DFT results

Compound	Symmetry	Functional	Result
Zn8TeSe2S5	C2	DFT (r2SCAN)	B0 70 GPa
R-3m YOF(0001) on F-43m BAs(110)	-	r²SCAN+rVV10	interface separation energy 0.657 J/m^2; shortest film–substrate distance 1.46 Å; dipole-induced potential shift at the interface -1.60 eV